Calculated properties

Within r2SCAN+rVV10, a free-standing (111) film of 5 cation layers cut from polar orthorhombic (Pca21) Hf0.5Zr0.5O2 (polar axis c, Hf and Zr in alternate planes, with 4 × (O replaced by 2 F) on each face per 45 Å² cell) (remark: not checked against measurements) is found to have a cation interlayer distance d_1,2, counted from the positive polar face of 3.090 Å, a cation interlayer distance d_2,3, counted from the positive polar face of 2.952 Å, a cation interlayer distance d_3,4, counted from the positive polar face of 2.968 Å and a cation interlayer distance d_4,5, counted from the positive polar face of 3.241 Å. Within PBEsol ΔSCF on r2SCAN+rVV10 geometries, a C atom (bonded to H and 2 C; one of 4 alike) of gaseous 1,5-cyclooctadiene (cod) (one molecule in free space) is found to have a C 1s binding energy (referenced to the vacuum level, calibrated to one measured line) of 290.04 eV and an EB(C 1s) − EB(C 1s of C bonded to 4 H in gas-phase CH4) of -0.80 eV.